Calculated properties

compound & symmetry & system & method & remark & result \\
\hline
orthorhombic WNi$_2$(110) surface & Immm & film thickness 4.2 Å & DFT (PBEsol) & - & surface energy 2.64 J/m² \\
L12 VIr$_3$ & - & antimony dopant on a vanadium site (Sb$_{V}$), site fraction 1/8 & DFT (r2SCAN) & - & lattice constant a 3.828 Å; mean distance from the doped site to its 12 nearest neighbours 2.780 Å; change in volume per atom 1.494 % \\
Ru4Co7Ni & P3m1 & Pt substituting for Ru (site 4 of 4), 25% Pt & DFT (PBEsol) & doubtful: the cells may be in different spin or electronic states, so their differences needn't come from the stated change & density of states within about 0.4 eV of the Fermi level 1.124 states/eV per atom; spin polarisation near the Fermi level -24.95 %; net spin moment of the cell 8.659 μB \\
MgYAuCu & - & film with its surfaces parallel to the (110) planes, thickness t ≈ 7 Å & DFT (PBEsol) & - & lattice constant a 4.748 Å; lattice constant b 6.715 Å; mean distance to the nearest neighbour 2.809 Å; height between the outermost atoms 4.869 Å \\
trigonal MnS$_2$O$_6$F$_2$ & P-3 & - & LDA+U+SOC & - & theoretical band gap 4.64 eV \\
Cd3Hg2Se2Te3 & Cm & Zn substituting for Cd (next to 4 Te), 1 in 9 & M08-SO & - & theoretical widest gap near the Fermi level 2.422 eV; theoretical gap between filled and empty levels 2.422 eV \\
tetragonal CdBeHg$_2$Te$_4$ & I-42m & - & DFT (PBEsol) & - & transverse speed of sound in a polycrystal 1.619 km/s; elastic Debye temperature 172.3 K \\
orthorhombic ZrAuZn$_2$ & Cmcm & - & DFT (PBEsol) & - & density of states within about 0.4 eV of the Fermi level 0.468 states/eV per atom \\
ScZr3Cu4 & P4/mmm & (110) surface, 6.8 Å film & DFT (r2SCAN) & - & theoretical band gap 0.00 eV \\
hexagonal PtPd(11-20) surface & P-6m2 & film thickness 4.1 Å & HSE12 & - & work function 4.52 eV \\
tetragonal SrTe$_2$ & I4/mcm & neutral tellurium vacancy (VTe), 48 atoms/cell & M08-SO & - & theoretical widest gap near the Fermi level 3.190 eV; theoretical gap between filled and empty levels 3.190 eV \\
monoclinic CoPd$_3$Ni$_4$ & Pm & neutral nickel vacancy (VNi) (site 4 of 4), 32 atoms/cell & DFT (PBEsol) & - & mean outward shift of the defect site's first shell of neighbours -0.013 Å; largest shift of a host atom 0.109 Å \\